Computed values

SrCr2O4 (space group Pmmn), evaluated at temperature T = 600 K | r²SCAN+U | median velocity of phonons carrying heat along the best-conducting direction: 3.1 km s⁻¹ | median phonon scattering time for heat-carrying modes in the direction of best heat conduction: 2.9 ps
BaSn2S5 (space group Pccn), evaluated at temperature T = 300 K | r²SCAN+rVV10 | median group velocity of heat-carrying phonons along the direction of lowest thermal conductivity: 1.5 km s⁻¹ | median lifetime of phonons carrying heat along the worst-conducting direction: 19 ps